The (001) facet of Nb3S2 (I4/mmm) was studied in r2SCAN+rVV10, where its vacuum work function equals 4.16 eV.

The (001) surface of SrZrSb (P4/nmm) was studied in DFT-r2SCAN, where its vacuum work function equals 2.13 eV.

The (100) facet of monoclinic cobalt diarsenide (without spin polarization) was studied in DFT-r2SCAN, where its vacuum work function equals 4.99 eV.

Within DFT-PBEsol, the (001) surface of Ni2InP (Pmmn) (no spin) is found to have a vacuum work function of 3.81 eV.